DFT results

HSE06 predicts that a neutral Cd-on-As antisite (8-fold site) in CsMg2Cd2As3 in Pmmm (32-atom cell, from the pure elements) (remark: doubtful: it includes the strain energy of another functional's geometry) has a formation energy of 2.85 eV. HSE06 predicts that C at the O position (next to 1 In and 2 Ta) in wolframite InTaO₄ (sublattice concentration 1/16) has an a of 4.883 Å, a lattice parameter b of 5.811 Å, a c-axis lattice parameter of 5.201 Å, a mean dopant–neighbour distance over the 3 closest atoms of 2.200 Å and a ΔV_atom/V_atom of 1.873 %. r²SCAN gives the (110) surface of Hf4ZrC5 in I4/m (10.3 Å film) a D(E) averaged from about 0.2 eV below to about 0.2 eV above EF of 0.116 states/eV per atom. rVV10 predicts that an isolated sheet of InSb₃STe₅ in No. 8 (N = 2 layers) (remark: doubtful: the gap is so narrow that the bands may be inverted) has an electron effective mass of 0.13 mₑ. HSE06 predicts that MnIn in P4/mmm (remark: doubtful) has a V/N of 20.3 A^3/atom. r²SCAN predicts that BaSr₃Ir₈Cu₂Sb₆ in No. 42 has a calculated band gap of 0.00 eV. r²SCAN gives an AlB2-type ScZn₂(112̄0) slab (film thickness 8.6 Å) a calculated band gap of 0.00 eV. HSE06 predicts that LiTlSe₂ in No. 122 has an a of 6.018 Å, a c-axis lattice parameter of 12.02 Å, a theoretical density of 5.634 g/cm³, a ⟨dNN⟩ of 2.580 Å and a shortest interatomic distance of 2.554 Å. r²SCAN predicts that a neutral As-site vacancy (site 1 of 6) in ordered GaP₀.₂₅As₀.₇₅ in No. 156 (48 atoms per supercell) has a mean radial displacement of the defect's first coordination shell (positive outward) of -0.280 Å and a displacement d_max of the most displaced host atom of 0.324 Å. HSE12s predicts that Ni at the In position in hexagonal InGaO₃ (sublattice concentration 1/6) has a cell spin magnetic moment of 1 μB and a largest atomic spin magnetic moment of 1.270 μB. PET-OMat-S (machine-learned potential) predicts that a neutral Al-on-Sc antisite in ScCoAl5 in P4/mmm (28-atom cell, from the pure elements) has a formation energy of 2.64 eV. DD-r²SCANH predicts that Hf at the Cu position in delafossite YCuO₂ in No. 166 (sublattice concentration 1/7) has a calculated largest eigenvalue gap in the neighborhood of the Fermi level of 2.043 eV, a calculated gap between the highest occupied and lowest unoccupied levels of 2.043 eV, a cell spin magnetic moment of 1 μB and a largest atomic spin magnetic moment of 0.223 μB. In the lab, undoped YCuO2 (phase not stated) shows an optical gap of 3.5 eV.